Compound & System & Functional & Remark & Shortest H-Rh distance from the solute [angstrom] & Shortest H-Ti distance from the solute [angstrom] & Bader charge of the hydrogen solute [e] & Atomic volume of the H solute (Voronoi) [Å³] \\
\hline
H at the Rh(111)/TiN(111) coincidence interface with Ti-terminated TiN & site of lowest segregation energy, one solute atom per 1.00 nm², near-coincidence match of 16:13 surface cells, in-plane rotation 13.9°, misfit accommodated by straining TiN -0.4% and -0.4% & DFT (r2SCAN) & an idealized interface, with no sites tried inside the TiN & 1.92 & 2.12 & -0.39 & 8.8 \\